{"formula": "the Σ37 (750)[001] symmetric tilt grain boundary in bcc Nb", "xc": "r2SCAN", "min. Nb-Nb interatomic distance, d_min [Å]": 2.57}